When a two-dimensional structure of ZrTeSe₄ [#12] (1 layer) is calculated with rVV10, the cleaving energy is 0.4 J m-2.